compound	symmetry	case	lab value	method	remark	surface energy [J/m²]
CsICl2(11-20) slab	R-3m, #166	9.0 Å thin film	-	MACE-MPA-0 (machine-learned potential)	-	0.1
intermetallic PtZnSn2(10-10) slab	P-3m1, #164	15.2 Å thin film	-	PBEsol	doubtful: it includes the strain energy of another functional's geometry	0.8
D023 TiAl3(100) slab	-	9.7 Å thin film	-	PET-OMat-S (machine-learned potential)	-	1.6
HfZrTiN3 (hafnium zirconium titanium nitride)	Imm2, #44	(010) surface, 8.9 Å thin film	-	PBEsol	-	1.6
AlB2-type VB2(11-20) slab	-	6.0 Å thin film	-	LDA	doubtful: it includes the strain energy of another functional's geometry	3.8
C54 TiGe2(001) slab	Fddd, #70	8.8 Å thin film	-	revPBE	doubtful: it includes the strain energy of another functional's geometry	1.4
wurtzite CdS(10-10) slab	-	7.1 Å thin film	-	r²SCAN	-	0.4
intermetallic MgZr2TiBi2(100) slab	Immm, #71	4.2 Å thin film	-	LDA	doubtful: it includes the strain energy of another functional's geometry	1.3
InGaNAs(11-20) slab	P3m1, #156	7.5 Å thin film	-	PBEsol	-	0.5
CaMg2Sb2 (calcium magnesium antimonide)	P-3m1, #164	(10-11) surface, 10.6 Å thin film	-	rSCAN	doubtful: it includes the strain energy of another functional's geometry	0.8
alpha-quartz SiO2	P3221	(0001) surface, 7.3 Å film	SiO2 (quartz, P3121): mean surface energy = 0.78 J/m² (powder)	r2SCAN+D3(BJ)	doubtful: it includes the strain energy of another functional's geometry	2.7
Pb2PF(11-20) slab	R-3m, #166	8.3 Å thin film	-	PET-MAD-S 1.6 (machine-learned potential)	-	0.3
SnGe2SeTe2(11-20) slab	P3m1, #156	8.5 Å thin film	-	LDA	-	0.4
intermetallic AuCuSn2(010) slab	Pnnm, #58	14.4 Å thin film	-	WC	doubtful: it includes the strain energy of another functional's geometry	0.9
W3Ge2Si4(100) slab	Fmm2, #42	4.6 Å thin film	-	r²SCAN	doubtful: it includes the strain energy of another functional's geometry	2.1
Zn4S2SeTe	Cm	(010) surface, 4.0 Å film	-	LDA	doubtful: it includes the strain energy of another functional's geometry	0.4
Sn2CGe	R3m	(11-20) surface, 7.8 Å film	-	PBE	doubtful: it includes the strain energy of another functional's geometry	0.5
HfZrSe4	R-3m	(11-20) surface, 9.9 Å film	-	MACE-MPA-0 (machine-learned potential)	-	-0.1
roquesite (CuInS2)	-	(110) surface, 3.9 Å thin film	-	PBE	-	0.3
LaGeSn(100) slab	I-4m2, #119	4.3 Å thin film	-	PBE	-	0.6
intermetallic RuCuAl4(100) slab	I422, #97	11.9 Å thin film	-	PBEsol	-	1.8
ordered W0.5Mo0.5(010) slab	Cmme, #67	8.9 Å thin film	-	LDA	doubtful: it includes the strain energy of another functional's geometry	3.4
MgZn2S2Se(11-20) slab	P3m1, #156	5.9 Å thin film	-	PBE	-	0.4
ordered Mg0.25Zn0.75O(010) slab	Amm2, #38	4.0 Å thin film	-	SevenNet-0 (machine-learned potential)	-	2.4
TiAlN2 (titanium aluminum nitride)	P3m1, #156	(11-20) surface, 9.5 Å thin film	-	LDA	doubtful: it includes the strain energy of another functional's geometry	2.0
ordered Ga0.5Al0.5Sb(010) slab	Cm, #8	8.3 Å thin film	-	PET-MAD-S 1.6 (machine-learned potential)	-	0.4
ordered PdSi0.5Ge0.5(010) slab	Pmc21, #26	6.2 Å thin film	-	LDA	doubtful: it includes the strain energy of another functional's geometry	1.9
HfPtSi2 (hafnium platinum silicide)	Pmc21, #26	(010) surface, 20.4 Å thin film	-	r²SCAN	doubtful: it includes the strain energy of another functional's geometry	2.6
O3-NaScO2(11-20) slab	-	4.7 Å thin film	-	PET-OMat-S (machine-learned potential)	-	1.6
Ti2HfCN2(010) slab	Immm, #71	6.6 Å thin film	-	PET-MAD-S 1.6 (machine-learned potential)	-	1.6
ScTlS2	P63/mmc	(11-20) surface, 3.7 Å film	-	PET-OMat-S (machine-learned potential)	-	0.3
B3Al2As5	C2	(100) surface, 16.5 Å film	-	PBEsol	doubtful: it includes the strain energy of another functional's geometry	1.5